Calculated properties

We ran hybrid DFT (HSE06) on holes in RbErS2 (R-3m, rhombohedral) and found that its Seebeck coefficient at 600 K and a carrier concentration of 1e+18 cm⁻³ is 652 μV/K, its Seebeck coefficient at 600 K and a carrier concentration of 1e+19 cm⁻³ is 454 μV/K, its Seebeck coefficient at 600 K and a carrier concentration of 1e+20 cm⁻³ is 260 μV/K and its Seebeck coefficient at 600 K and a carrier concentration of 1e+21 cm⁻³ is 93 μV/K.

We ran r2SCAN + SOC on electrons in RhSb3 (Im-3) (remark: The undoped crystal's own electrons and holes change the coefficient by 10 μV/K or more up to 10¹⁹ per cm³ at 300 K, up to 10²⁰ at 600 K and up to 10²⁰ at 900 K, and the second set's often at heavier doping and lower temperature too. Those values, of which some even have their sign reversed, hang on the gap, and on giving electrons and holes the same relaxation time. HSE06 gives these bands a gap of 0.09 eV) and found that its Seebeck coefficient at 600 K and a carrier concentration of 1e+18 cm⁻³ is 25 μV/K, its Seebeck coefficient at 600 K and a carrier concentration of 1e+19 cm⁻³ is -62 μV/K, its Seebeck coefficient at 600 K and a carrier concentration of 1e+20 cm⁻³ is -241 μV/K and its Seebeck coefficient at 600 K and a carrier concentration of 1e+21 cm⁻³ is -113 μV/K.

We ran r2SCAN + SOC on electrons as charge carriers in Cu2ZnGeTe2S2 (C2, monoclinic) (remark: The undoped crystal's own electrons and holes change the coefficient by 10 μV/K or more up to 10¹⁸ per cm³ at 600 K and up to 10¹⁹ at 900 K, and the second set's often at heavier doping and lower temperature too. Those values hang on the gap, and on giving electrons and holes the same relaxation time. r2SCAN usually makes a gap too narrow. HSE06 gives these bands a gap of 0.93 eV) and found that its Seebeck coefficient at 600 K and a carrier concentration of 1e+18 cm⁻³ is -264 μV/K, its Seebeck coefficient at 600 K and a carrier concentration of 1e+19 cm⁻³ is -290 μV/K, its Seebeck coefficient at 600 K and a carrier concentration of 1e+20 cm⁻³ is -137 μV/K and its Seebeck coefficient at 600 K and a carrier concentration of 1e+21 cm⁻³ is -50 μV/K.

We ran r2SCAN + SOC on holes in BaIrIn4 (Pmma, orthorhombic) (remark: The undoped crystal's own electrons and holes change the coefficient by 10 μV/K or more up to 10²⁰ per cm³ at 300 K, up to 10²¹ at 600 K and up to 10²¹ at 900 K, and the second set's often at heavier doping and lower temperature too. Those values hang on the overlap, and on giving electrons and holes the same relaxation time. HSE06 gives these bands no gap) and found that its Seebeck coefficient at 600 K and a carrier concentration of 1e+18 cm⁻³ is 13 μV/K, its Seebeck coefficient at 600 K and a carrier concentration of 1e+19 cm⁻³ is 13 μV/K, its Seebeck coefficient at 600 K and a carrier concentration of 1e+20 cm⁻³ is 13 μV/K and its Seebeck coefficient at 600 K and a carrier concentration of 1e+21 cm⁻³ is 10 μV/K.

We ran HSE06 + SOC on electrons as charge carriers in ordered Cd0.5Zn0.5Se (P3m1, trigonal) and found that its Seebeck coefficient at 600 K and a carrier concentration of 1e+18 cm⁻³ is -321 μV/K, its Seebeck coefficient at 600 K and a carrier concentration of 1e+19 cm⁻³ is -144 μV/K and its Seebeck coefficient at 600 K and a carrier concentration of 1e+20 cm⁻³ is -43 μV/K.

When holes in ThCN (C2/m, monoclinic) is calculated with HSE06 + SOC, the Seebeck coefficient at 600 K and a carrier concentration of 1e+18 cm⁻³ is 680 μV/K, the Seebeck coefficient at 600 K and a carrier concentration of 1e+19 cm⁻³ is 482 μV/K, the Seebeck coefficient at 600 K and a carrier concentration of 1e+20 cm⁻³ is 284 μV/K and the Seebeck coefficient at 600 K and a carrier concentration of 1e+21 cm⁻³ is 94 μV/K.

When holes in BiInSe3 (R3m, rhombohedral) is calculated with r2SCAN + SOC (remark: The undoped crystal's own electrons and holes change the coefficient by 10 μV/K or more up to 10¹⁸ per cm³ at 600 K and up to 10¹⁹ at 900 K, and the second set's often at heavier doping and lower temperature too. Those values hang on the gap, and on giving electrons and holes the same relaxation time. r2SCAN usually makes a gap too narrow. HSE06 gives these bands a gap of 0.64 eV), the Seebeck coefficient at 600 K and a carrier concentration of 1e+18 cm⁻³ is 474 μV/K, the Seebeck coefficient at 600 K and a carrier concentration of 1e+19 cm⁻³ is 315 μV/K, the Seebeck coefficient at 600 K and a carrier concentration of 1e+20 cm⁻³ is 160 μV/K and the Seebeck coefficient at 600 K and a carrier concentration of 1e+21 cm⁻³ is 89 μV/K.

When holes in CdZnTeSe (Cc, monoclinic) is calculated with HSE06 + SOC, the Seebeck coefficient at 600 K and a carrier concentration of 1e+18 cm⁻³ is 555 μV/K, the Seebeck coefficient at 600 K and a carrier concentration of 1e+19 cm⁻³ is 361 μV/K, the Seebeck coefficient at 600 K and a carrier concentration of 1e+20 cm⁻³ is 190 μV/K and the Seebeck coefficient at 600 K and a carrier concentration of 1e+21 cm⁻³ is 71 μV/K.

We ran HSE06 + SOC on electrons as charge carriers in CaLa2Te4 (I-42d, tetragonal) and found that its Seebeck coefficient at 600 K and a carrier concentration of 1e+18 cm⁻³ is -569 μV/K, its Seebeck coefficient at 600 K and a carrier concentration of 1e+19 cm⁻³ is -378 μV/K, its Seebeck coefficient at 600 K and a carrier concentration of 1e+20 cm⁻³ is -227 μV/K and its Seebeck coefficient at 600 K and a carrier concentration of 1e+21 cm⁻³ is -104 μV/K.

When holes in Hf2TiS6 (C2/m, monoclinic) is calculated with HSE06 + SOC, the Seebeck coefficient at 600 K and a carrier concentration of 1e+18 cm⁻³ is 659 μV/K, the Seebeck coefficient at 600 K and a carrier concentration of 1e+19 cm⁻³ is 461 μV/K, the Seebeck coefficient at 600 K and a carrier concentration of 1e+20 cm⁻³ is 265 μV/K and the Seebeck coefficient at 600 K and a carrier concentration of 1e+21 cm⁻³ is 97 μV/K.

When holes in DySBr (Pmmn, orthorhombic) is calculated with r2SCAN + SOC, the Seebeck coefficient at 600 K and a carrier concentration of 1e+18 cm⁻³ is 595 μV/K, the Seebeck coefficient at 600 K and a carrier concentration of 1e+19 cm⁻³ is 398 μV/K, the Seebeck coefficient at 600 K and a carrier concentration of 1e+20 cm⁻³ is 210 μV/K and the Seebeck coefficient at 600 K and a carrier concentration of 1e+21 cm⁻³ is 94 μV/K.

We ran HSE06 + SOC on electrons as charge carriers in InSnTe (R-3m, rhombohedral) and found that its Seebeck coefficient at 600 K and a carrier concentration of 1e+18 cm⁻³ is -183 μV/K, its Seebeck coefficient at 600 K and a carrier concentration of 1e+19 cm⁻³ is -105 μV/K and its Seebeck coefficient at 600 K and a carrier concentration of 1e+20 cm⁻³ is -121 μV/K.

When electrons in Cs2Se3 (Cmc21) is calculated with r2SCAN + SOC (remark: The undoped crystal's own electrons and holes change the coefficient by 10 μV/K or more up to 10¹⁸ per cm³ at 900 K, and the second set's often at heavier doping and lower temperature too. Those values hang on the gap, and on giving electrons and holes the same relaxation time. r2SCAN usually makes a gap too narrow. HSE06 gives these bands a gap of 1.63 eV), the Seebeck coefficient at 600 K and a carrier concentration of 1e+18 cm⁻³ is -553 μV/K, the Seebeck coefficient at 600 K and a carrier concentration of 1e+19 cm⁻³ is -356 μV/K, the Seebeck coefficient at 600 K and a carrier concentration of 1e+20 cm⁻³ is -172 μV/K and the Seebeck coefficient at 600 K and a carrier concentration of 1e+21 cm⁻³ is -42 μV/K.

We ran HSE06 + SOC on electrons as charge carriers in ordered W0.5Mo0.5Te2 (Cmm2, orthorhombic) and found that its Seebeck coefficient at 600 K and a carrier concentration of 1e+18 cm⁻³ is -654 μV/K, its Seebeck coefficient at 600 K and a carrier concentration of 1e+19 cm⁻³ is -457 μV/K, its Seebeck coefficient at 600 K and a carrier concentration of 1e+20 cm⁻³ is -270 μV/K and its Seebeck coefficient at 600 K and a carrier concentration of 1e+21 cm⁻³ is -117 μV/K.

When holes in InGaO3 (R-3) is calculated with r2SCAN + SOC, the Seebeck coefficient at 600 K and a carrier concentration of 1e+18 cm⁻³ is 844 μV/K, the Seebeck coefficient at 600 K and a carrier concentration of 1e+19 cm⁻³ is 646 μV/K, the Seebeck coefficient at 600 K and a carrier concentration of 1e+20 cm⁻³ is 448 μV/K and the Seebeck coefficient at 600 K and a carrier concentration of 1e+21 cm⁻³ is 252 μV/K.

When holes in SrNiF6 (R-3m, rhombohedral) is calculated with r2SCAN+U + SOC, the Seebeck coefficient at 600 K and a carrier concentration of 1e+18 cm⁻³ is 779 μV/K, the Seebeck coefficient at 600 K and a carrier concentration of 1e+19 cm⁻³ is 581 μV/K, the Seebeck coefficient at 600 K and a carrier concentration of 1e+20 cm⁻³ is 384 μV/K and the Seebeck coefficient at 600 K and a carrier concentration of 1e+21 cm⁻³ is 200 μV/K.